Computed values

Crystal, Space group, System, Method, Result
ordered Sc0.125Al0.875N, Cm, point defect N_i, r2SCAN with HSE06 band edges, emission width at 300 K (hole capture at charge -1) 0.67 eV
benitoite-type BaSi4O9, -, "point defect N_O, site 6k at 0.4 0.26 0.25", hybrid DFT (HSE06), emission width at 300 K (electron capture at charge 0) 0.87 eV
Ca2Ta2O7, C2/m, "Cl on O's site, site 8j at 0.23 0.16 0.21", r2SCAN with HSE06 band edges, emission width at 300 K (hole capture at charge 0) 0.72 eV
ordered Cd0.5Zn0.5Te, I-42d, point defect Te_Zn, r2SCAN+rVV10 with HSE06 band edges, emission width at 300 K (hole capture at charge -1) 0.44 eV